| formula | case | functional | force pulling the Ga back (at 8.51 fs) [eV/Å] | force pulling the Ga back (at 18 fs) [eV/Å] | force pulling the Ga back (at 26.99 fs) [eV/Å] | force pulling the Ga back (at 38.98 fs) [eV/Å] | force pulling the Ga back (at 51.81 fs) [eV/Å] | force pulling the Ga back (at 63.22 fs) [eV/Å] |
|---|---|---|---|---|---|---|---|---|
| reconstructed clean β-Ga2O3(010) | recoil ejection of Ga from the surface, kick along the outward normal to the Ga atom, which has 4 Ga-O bonds to the surface and lies 0.29 Å below the highest atom, 1.37 nm² cell at 0 K, one trajectory after a recoil of 14.6 eV | r2SCAN molecular dynamics | 5.06 | 5.81 | 3.16 | 1.05 | 1.80 | 1.88 |